First-principles data

Task: estimate the DD-PBE0 on HSE06 geometries result for the O$_{N}$-Ca$_{Al}$ complex in wurtzite AlN (charge +1, spin 1/2, about C1 symmetry, nucleus: Al with 4 N at 1.85 to 1.90 Å, 1.9 Å from the atom with the most spin) (remark: the isotropic part lacks core polarization).
Answer: isotropic hyperfine parameter a for ²⁷Al -27.8 MHz and ²⁷Al dipolar hyperfine coupling b (A$_{∥}$ = a$_{iso}$ + 2b) 0.87 MHz

Task: estimate the PBEsol on HSE06 geometries result for the Ge$_{Al}$-Cl$_{O}$ complex in sapphire (Al$_{2}$O$_{3}$) (charge -1, spin 1/2, about C1 symmetry, nucleus: Al with 6 O at 1.87 to 2.06 Å, 2.82 Å from the atom with the most spin) (remark: the isotropic part lacks core polarization).
Answer: isotropic hyperfine parameter a for ²⁷Al 70.3 MHz and ²⁷Al dipolar hyperfine coupling b (A$_{∥}$ = a$_{iso}$ + 2b) 5.62 MHz